Simulation summary

When N at a vacancy of Al near Al on Hf's site in AlHf (space group Cmcm, #63) is calculated with r²SCAN (remark: another form has nearly the same energy), the distance from the N defect atom to the nearest Al site of the perfect lattice is 2.05 Å.